First-principles data

When CO2 (space group P42/mnm, #136) (initial space group P42/mnm) is calculated with AFQMC, the cohesive energy is 5.696 eV/atom. When ZnAlPSe (space group R3m, #160) is calculated with AFQMC, the cohesive energy is 3.584 eV/atom. When CBrN (space group Imm2, #44) is calculated with AFQMC, the cohesive energy is 4.099 eV/atom. When ZnAl2SnN4 (space group Pm, #6) is calculated with AFQMC, the cohesive energy is 4.724 eV/atom. We ran AFQMC on CaH2Te2 (space group P-3m1, #164) and found that its cohesive energy is 2.820 eV/atom. We ran AFQMC on AlN (space group Fmm2, #42) and found that its cohesive energy is 5.309 eV/atom. Measurements on AlN (hexagonal, P63mc) find a cohesive energy of 5.8 eV per atom (atomization energy from thermochemical data at 298 K).